Computed values

PrVO4 (praseodymium vanadate) (I41/amd, no. 141), T/K = 600 by r2SCAN meta-GGA -> frequency below which heat is carried (50%) 62 cm-1, frequency below which heat is carried (90%) 167 cm-1